First-principles data

Within HSE06, Ba7SrPb4Ti4O24 (R-3m) is found to have a calculated band-gap energy (incl. SOC) of 2.42 eV.